Simulation summary

Al8P7As (Cm) | rSCAN | mh* (harmonic average over directions) 0.324 m₀
SnZn₃O₄ (Cm) | GGA-PBEsol (remark: doubtful) | mh* (harmonic average over directions) 1.506 m₀